DFT results

Within G0W0+BSE, tetragonal ZrSrO3 is found to have a binding energy of the lowest Q = 0 exciton of 0.565 eV and a n_BSE(589 nm) of 2.165.